Computed values

C interstitial near the SiO2/4H-SiC(11-20) interface, 0.9 Å into the amorphous SiO2 from interface 1, bonded to 1 C + 1 O at charge +2, bonded to 1 O at charge -2
functional: HISS
remark: one site in one model; one charge is only metastable; includes a wider rearrangement of the stack; the defect moves or rebonds away from this site; not converged with the cell's size; its depth differs with its charge; the same calculation in HSE06 missed its lab check
transition level above valence band of 4H-SiC (0/-1): 4.24 eV